| Compound | Space group | Method | Result | experiment |
|---|---|---|---|---|
| BN | Fmm2 | DFT-r2SCAN | electronic dielectric constant 3.81 | BN (zincblende, F-43m): electronic permittivity = 4.46 (300 K) |
| BT4 | No. 59 | DFT-r2SCAN | electronic dielectric constant 5.21; frequency of the lowest-lying optic mode at the zone centre 48 1/cm; highest zone-centre vibrational frequency including the LO shift 950 1/cm | - |